Calculated properties

Q: What does r²SCAN+rVV10 give for Sr4SbAs [P4/mmm]?
A: The electrons per atom (filled shells, Sb 5s) is 1.8, the band centre from the Fermi level (filled shells, Sb 5s) is -9.68 eV, the electrons per atom (filled shells, Sb 5p) is 4.9, the band centre from the Fermi level (filled shells, Sb 5p) is -2.82 eV, the electrons per atom (filled shells, As 4s) is 1.8 and the band centre from the Fermi level (filled shells, As 4s) is -10.95 eV.

Task: estimate the DFT (r2SCAN) result for the Mössbauer hyperfine parameters of 99Ru in monoclinic Y4RuAu [C2/c, No. 15].
Answer: isomer shift against Ru metal (Ru) 0.19 mm/s, quadrupole coupling (Ru) 1.09 mm/s, field gradient Vzz (Ru) 14.1 ×10²¹ V/m² and field gradient's asymmetry (Ru) 0.49

Task: estimate the DFT (r2SCAN) result for Ta3NbMo4 [P4/mmm].
Answer: shear modulus 79.6 GPa, Young's modulus 215 GPa, Poisson ratio 0.35, density 12.7 g/cm³, hydrostatic bulk modulus 238 GPa and universal anisotropy index 0.53

Task: estimate the r²SCAN+U+rVV10 shifted to the HSE06 gap result for monoclinic Tl2Fe2Br7 [Cm, No. 8].
Answer: refractive index at 589 nm (nearly perpendicular to the bc plane) 2.07, refractive index at 589 nm (at 6° from c) 2.08 and refractive index at 589 nm (along b) 2.09

Q: What does r²SCAN+rVV10 give for rhombohedral ZnPt3O8 [R-3m, No. 166]?
A: The sizes of spin moments (with spin-orbit coupling, Pt) is 0.17 μB and the net spin moment (with spin-orbit coupling) is 1.88 μB per formula unit.

Task: estimate the r²SCAN+rVV10 result for triclinic C14H10BrNS [P-1, No. 2].
Answer: shear modulus 4.9 GPa, Young's modulus 13.0 GPa, Poisson ratio 0.32, density 1.74 g/cm³, hydrostatic bulk modulus 12.0 GPa and universal anisotropy index 2.5

Q: What does hybrid DFT (HSE06) give for monoclinic C7H10F6O4 [C2/c, No. 15]?
A: The computed band gap is 8.1 eV.

Q: What does DFT (r2SCAN) give for hexagonal Cr4GaC2S [P-6m2, No. 187]?
A: The field gradient Vzz (Ga) is -15.8 ×10²¹ V/m², the field gradient's asymmetry (Ga) is 0.00, the quadrupole coupling size (Ga) is 65.4 MHz, the highest NQR line (Ga) is 32.7 MHz, the field gradient Vzz (C) is 0.24 ×10²¹ V/m² and the field gradient's asymmetry (C) is 0.00.

Task: estimate the DFT (r2SCAN) result for hexagonal LaRhPb [P-62m, No. 189].
Answer: mean Bader basin volume (La) 22.2 Å³, mean Bader basin volume (Rh) 23.8 Å³ and mean Bader basin volume (Pb) 26.0 Å³

Task: estimate the hybrid DFT (HSE06) result for monoclinic Mn2VCl6 [C2/m, No. 12].
Answer: computed band gap 3.6 eV

Task: estimate the DFT (r2SCAN) result for tetragonal Ti2Ni5Cu [I4/mmm, No. 139].
Answer: colour CIELAB (L*) 85, colour CIELAB (a*) 1, colour CIELAB (b*) 1 and colour CIELAB (C*) 1

Q: What does DFT (r2SCAN) give for orthorhombic Pr2Co2SiC [Immm, No. 71]?
A: The mean Bader charge (Pr) is 1.49 e, the mean Bader charge (Co) is -0.50 e, the mean Bader charge (Si) is -0.52 e and the mean Bader charge (C) is -1.45 e.